Computed values

According to B2GP-PLYP-D3(BJ)//ωB97X-D3(BJ), the electron-attachment-induced cleavage of vapor-phase RuOCl4 into neutral RuOCl3 and the atomic chlorine anion (remark: not checked against measurements) has a thermochemical threshold energy at 0 K of -1.63 eV.

At the B2GP-PLYP-D3(BJ)//ωB97X-D3(BJ) level, the gas-phase electron-impact dissociative ionization TaOBr + e⁻ → Br⁺ + TaO + 2e⁻ (remark: not checked against measurements; a ground state's spin is unsure) shows a thermochemical threshold energy at 0 K of 15.39 eV.